Crystal, Symmetry, Case, Functional, Remark, Result
Zr6PdTe2, P-62m, "(10-10) surface, 20.0 Å film", PET-MAD-S 1.6 (machine-learned potential), -, surface energy 1.34 J/m²
BeK₄P₂(112̄0), #166, 13.8 Å film, r2SCAN+D3(BJ)-ATM, -, electron affinity 1.87 eV
AlPt₂Hf₂Sb, #43, "neutral hafnium vacancy, 24-atom cell", GGA-PBEsol, doubtful, net spin moment of the cell 0.494 μB; largest spin moment on one atom 0.028 μB
CuPt₁₂Rh₃, #123, -, GGA-PBEsol, -, elastic constant C33 375.0 GPa; elastic constant C44 114.5 GPa; Poisson's ratio (Hill average) 0.351
Ga₂InPt₃La₃, #38, -, GGA-PBEsol, -, theoretical band gap 0.00 eV
orthorhombic NiGe(110), #62, 8.7 Å film, MACE-MPA-0 (machine-learned potential), -, surface energy 1.36 J/m²
Cd₂BeSeTe₂, #44, -, GGA-PBEsol, doubtful, mean electronic relative permittivity 8.437; long-wavelength refractive index (mean over directions) 2.905
Al₇P₆As, #160, "neutral aluminum vacancy (site 7 of 7), 56-atom cell, from the pure elements", PET-OMat-S (machine-learned potential), -, formation energy 4.80 eV
HgAu₂GeS₄, #31, -, r²SCAN, -, lattice constant a 7.829 Å; lattice constant b 7.145 Å; lattice constant c 6.748 Å; density 6.998 g/cm³; mean distance to the nearest neighbour 2.296 Å; mean distance from Hg to its 6 nearest neighbours 2.798 Å
MnK₂H₆, #225, "rhenium incorporated on the manganese sublattice, 1 in 4", PBEsol+DMFT, -, largest lasting moment of a d shell in the paramagnet 3.281 μB; largest instantaneous moment of a d shell 3.446 μB
TaLuO₄, #13, "selenium incorporated on the oxygen sublattice (4-fold site), 1 in 16", r2SCAN+D3(BJ)-ATM, -, substitution energy 5.74 eV
GaAs, -, "copper incorporated on the gallium sublattice, 1 in 16", GGA-PBEsol, -, substitution energy 1.66 eV
SrTcO3, C2/m, "(110) surface, 10.4 Å film", r²SCAN, -, theoretical band gap 0.76 eV
CoPTe, P21/c, "(010) surface, 5.8 Å film", HSE, -, electron affinity 4.44 eV
Sn₂O₃, -, "antimony incorporated on the tin sublattice (6-fold site) in a sheet, 1 in 12", WC, doubtful, ionization potential 4.25 eV
Ga₂Co₄Mn₂C, -, "thin film exposing the (101) face, about 8 Å thick (on the ordered crystal's own axes), with Rh for the outermost Co", GGA-PBEsol, -, work function 4.79 eV
Au₆SrGe(112̄0), #166, 10.3 Å film, HSE, -, theoretical band gap 0.00 eV
AgCuSnTe3, P21/m, "neutral Cu-on-Te antisite (next to 3 Ag, 2 Sn and 1 Te), 24-atom cell", HSE, "doubtful: the cells may differ in a second way, such as a distortion that only some of them made, so their differences needn't come from the stated change", density of states within about 0.4 eV of the Fermi level 0.348 states/eV per atom
Cu₂Co₃, #8, "neutral nitrogen interstitial, 30-atom cell", GGA-PBEsol, doubtful, net spin moment of the cell 25.32 μB
ordered YIr₂Ge₁.₅Si₀.₅, #115, "neutral iridium vacancy (site 3 of 3), 30-atom cell", r²SCAN, -, density of states within about 0.4 eV of the Fermi level 0.394 states/eV per atom
Ag₃SiF₇, #8, "gold incorporated on the silver sublattice (3-fold site), 1 in 9", PET-OMat-S (machine-learned potential), -, substitution energy 1.08 eV
alpha-NiMoO4, C2/m, "Ga substituting for Ni (site 1 of 2), 1 in 4", r²SCAN, -, lattice constant a 9.527 Å; lattice constant b 8.683 Å; lattice constant c 7.686 Å; mean distance from the doped site to its 6 nearest neighbours 1.981 Å; change in volume per atom -0.372 %
Cd₃MnMg₄S₄Te₄, #8, -, SevenNet-0 (machine-learned potential), -, transverse speed of sound in a polycrystal 1.774 km/s; elastic Debye temperature 193.8 K
Ga₂Nb₃C(001), #213, 3.5 Å film, r2SCAN+D3(BJ), -, work function 3.83 eV